{"compound": "SnGe₃C₂", "space_group": "P3m1, No. 156", "system": "+1.6% (0001) biaxial strain", "method": "PBEsol+D3", "electronic DOS in a window of about ±0.2 eV centered on the Fermi energy [states/eV per atom]": 0.110}
{"compound": "Ti₄Mn", "space_group": "I4/m, No. 87", "method": "TASK", "electronic DOS in a window of about ±0.2 eV centered on the Fermi energy [states/eV per atom]": 1.031}